DFT results

| compound | space group | system | method | remark | result |
|---|---|---|---|---|---|
| ruthenium metal (Ru) | #225 | stretched along [211], otherwise unconstrained | r²SCAN | past the first instability in r2SCAN | transverse strain ε⊥ orthogonal to [01-1] and the load under an applied tensile strain of 7.5% -1.2 %; transverse strain ε⊥ orthogonal to [01-1] and the load under an applied tensile strain of 10% -1.7 %; transverse strain ε⊥ orthogonal to [01-1] and the load under an applied tensile strain of 12.5% -2.1 %; transverse strain ε⊥ orthogonal to [01-1] and the load under an applied tensile strain of 15% -2.7 %; transverse strain ε⊥ orthogonal to [01-1] and the load under an applied tensile strain of 17.5% -3.3 %; transverse strain ε⊥ orthogonal to [01-1] and the load under an applied tensile strain of 19% -3.7 % |
| palladium (Pd) | #225 | stretched along [111], otherwise unconstrained | r²SCAN | a lower, probably false magnetic state was set aside | ε_trans along [1-10] at ε_axial = +1% -0.3 %; ε_trans along [1-10] at ε_axial = +2.5% -0.8 %; ε_trans along [1-10] at ε_axial = +5% -1.5 %; ε_trans along [1-10] at ε_axial = +7.5% -2.0 % |
| ZrN | Fm-3m | in tension along [221], other stresses relaxed | r²SCAN | - | transverse strain ε⊥ orthogonal to [1-10] and the load under an applied tensile strain of 15% -2.9 %; transverse strain ε⊥ orthogonal to [1-10] and the load under an applied tensile strain of 17.5% -3.4 %; transverse strain ε⊥ orthogonal to [1-10] and the load under an applied tensile strain of 20% -3.9 %; transverse strain ε⊥ orthogonal to [1-10] and the load under an applied tensile strain of 22.5% -4.4 %; transverse strain ε⊥ orthogonal to [1-10] and the load under an applied tensile strain of 25% -4.8 %; transverse strain ε⊥ orthogonal to [1-10] and the load under an applied tensile strain of 27.5% -5.3 % |
| BeSe | F-43m | in tension along [100], other stresses relaxed | r²SCAN | - | transverse strain ε⊥ orthogonal to [010] and the load under an applied tensile strain of 1% -0.3 %; transverse strain ε⊥ orthogonal to [010] and the load under an applied tensile strain of 2.5% -0.7 %; transverse strain ε⊥ orthogonal to [010] and the load under an applied tensile strain of 5% -1.3 %; transverse strain ε⊥ orthogonal to [010] and the load under an applied tensile strain of 7.5% -1.8 %; transverse strain ε⊥ orthogonal to [010] and the load under an applied tensile strain of 10% -2.2 %; transverse strain ε⊥ orthogonal to [010] and the load under an applied tensile strain of 12.5% -2.6 % |